## BaCa2(PO4)2 in R-3
DFT (r2SCAN) results
εs: 12.6

## YCuMgSe3 in P21/m
DFT (r2SCAN) results
εs: 17.7

## Rb3FeO3 in C2/m
r2SCAN+U and HSE06 results
εs: 9.2

## C6H12MnO14P2 in P-1
r2SCAN+U+rVV10 and HSE06 results
εs: 4.9

## NiMn2O4 in Imma
r2SCAN+U and HSE06 results
εs: 12.1

## ZnIr2S4 in Fd-3m
DFT (r2SCAN) results
εs: 11.7

## Cu2Fe2Ge4O13 in P21/m
r2SCAN+U and HSE06 results
εs: 9.2

## BaZr(BO3)2 in R-3
DFT (r2SCAN) results
εs: 13.5
expt.: BaZr(BO3)2 (phase not stated): static permittivity = 7 (ceramic, commercial LTCC product)

## CaIn2As2 in P63/mmc
r2SCAN and r2SCAN+rVV10 results
εs: 18.5

## CaLa2CrO6 in P-1
r2SCAN+U and HSE06 results
εs: 34.3

## CrGeSe3 in R-3
r2SCAN+rVV10 and HSE06 results
εs: 10.8

## MnTeO3 in Pnma
r2SCAN+U and HSE06 results
εs: 17.0